Computed values

Cu2SrAsSb(100) in P4/nmm, slab thickness = 6.6 Å
functional: r2SCAN+SOC
remark: doubtful: it includes the strain energy of another functional's geometry
surface energy γ: 0.71 J/m^2

NiCoIn2Sb2(11-20) in R3m, slab thickness = 8.7 Å
functional: HSE06 hybrid DFT
remark: doubtful: it includes the strain energy of another functional's geometry
surface energy γ: 0.84 J/m^2

SnRe3S4Te4 in R3m, point defect Se(Te) (next to 2 Re and 1 Sn), site fraction 1/16
functional: rev-vdW-DF2
DOS within ~0.4 eV of EF: 0.412 states/eV per atom

WYN3(001) in Cmcm, slab thickness = 12.0 Å
functional: DFT (PBEsol)
surface energy γ: 1.18 J/m^2

Cr3B2(101) in P4/mbm, slab thickness = 8.9 Å
functional: HSE06 hybrid DFT
remark: doubtful: it includes the strain energy of another functional's geometry
surface energy γ: 4.03 J/m^2

Ag5MgCa in I-4m2
functional: PET-OMAD-S (machine-learned potential)
Hill shear modulus: 27.17 GPa
modulus of elasticity (Hill average): 72.47 GPa
elastic constant C11: 109.5 GPa
elastic constant C12: 62.53 GPa
elastic constant C13: 44.71 GPa
elastic constant C33: 131.4 GPa

MnZrGe(010) in Pnma, slab thickness = 3.7 Å
functional: PBEsol+DMFT
computed E_gap: 0.00 eV

Sr2ZrAlO6 in Fm-3m, Mo substituting for Zr, 1 in 4
functional: HSE06 hybrid DFT
DOS within ~0.4 eV of EF: 0.217 states/eV per atom

AlGa2P2Sb(010) in Cm, slab thickness = 6.0 Å
functional: HSE06 hybrid DFT
mean NN distance: 2.393 Å
film thickness t from the outermost nuclear positions: 4.794 Å
closest atom–atom distance: 2.320 Å

Ba2Sr2P2O in I4/mmm
functional: HSE06 hybrid DFT
computed minimum vertical band gap: 1.280 eV
directionally averaged hole effective mass (harmonic mean): 0.356 m₀

Ca2Pd2Ag in Immm, (100) surface, 4.5 Å film
functional: r2SCAN+SOC
remark: doubtful
work function Φ: 3.34 eV

MnTa2(001) in I4/mmm, slab thickness = 4.8 Å
functional: HSE06 hybrid DFT
remark: doubtful: it includes the strain energy of another functional's geometry
surface energy γ: 3.40 J/m^2

24R-SiC in R3m, Be substituting for Si (site 4 of 8), 12.5% Be
functional: HSE06 hybrid DFT
remark: doubtful
cell spin magnetic moment: 0.497 μB
largest local spin magnetic moment μ_spin: 0.120 μB

GaNiZr4(100) in I422, slab thickness = 10.0 Å
functional: optB88-vdW
DOS within ~0.2 eV of EF: 1.298 states/eV per atom

AlIn3N2P2 in P3m1, neutral point defect Al(P) (next to 4 In), relative to the pure elements, supercell of 32 atoms
functional: DFT (PBEsol)
formation enthalpy: 1.66 eV

TaTe4 in C2/c, point defect Mn(Ta), site fraction 1/6
functional: DFT (PBEsol)
remark: doubtful: the moment doesn't fit the electron count, so bands are partly filled on this k-mesh
cell spin magnetic moment: 3.449 μB
largest local spin magnetic moment μ_spin: 3.478 μB

Sr2HfTiO6 in I4/m
functional: WC
remark: doubtful: it includes the strain energy of another functional's geometry
ΔHf: -3.36 eV/atom

VNbO5 in P2_1/m
functional: HSE06 hybrid DFT
cell parameter a: 4.078 Å
lattice parameter b: 3.690 Å
c-axis lattice parameter: 12.20 Å
conventional unit-cell parameter β: 90.54 deg

ZnRbP(11-20) in P-6m2, slab thickness = 12.2 Å
functional: HSE06 hybrid DFT
computed minimum vertical band gap: 1.929 eV

chalcopyrite AlAgTe2
functional: DFT (PBEsol)
Hill shear modulus: 17.83 GPa
modulus of elasticity (Hill average): 47.86 GPa
elastic constant C11: 66.67 GPa
elastic constant C12: 42.54 GPa
elastic constant C13: 43.27 GPa
elastic constant C33: 63.45 GPa

GaIn3PAs3(11-20) in P3m1, slab thickness = 4.2 Å
functional: r2SCAN meta-GGA
surface energy γ: 0.46 J/m^2

Pb3Mg2S3Se2(11-20) in R-3m, slab thickness = 8.0 Å
functional: AM05
E_vac − E_CBM: 3.04 eV

CoIrTiSi(110) in F-43m, slab thickness = 8.3 Å
functional: HSE12s
remark: not the ground state; doubtful
computed E_gap: 0.00 eV

MgHf4S8 in C2/m, neutral S vacancy (site 1 of 3), 26-atom cell, from the pure elements
functional: DFT (PBEsol)
formation enthalpy: 4.09 eV

CoLaO3(100) in Pnma, slab thickness = 10.6 Å
functional: HSE06 hybrid DFT
magnetization M: 0.40 μB per atom

TlSe-type GaInSe2(100), slab thickness = 12.2 Å
functional: TM
DOS within ~0.2 eV of EF: 0.169 states/eV per atom

PtCoSr2O6, (100) film, approximately 8 Å thick
functional: DFT (PBEsol)
magnetization M: 0.33 μB per atom

PtNi3Pd8 in P1
functional: DFT (PBEsol)
DOS within ~0.4 eV of EF: 1.598 states/eV per atom
spin polarisation of the electronic states near the Fermi level: -42.39 %
largest local spin magnetic moment μ_spin: 0.937 μB

SnZn4Au3Ba2 in C222, point defect Cu(Zn) (site 2 of 3), site fraction 1/12
functional: HSE06 hybrid DFT
substitution energy E_sub: 0.47 eV

CsAcS2 in R-3m, (11-20) surface, 11.1 Å film
functional: HLE17
computed E_gap: 3.01 eV

V15Ru in Pm-3m
functional: DFT-LDA
DOS within ~0.4 eV of EF: 1.470 states/eV per atom

Ni2Pt2GeSi in P4mm, point defect Co(Ni), site fraction 1/8
functional: HSE06 hybrid DFT
DOS within ~0.4 eV of EF: 0.123 states/eV per atom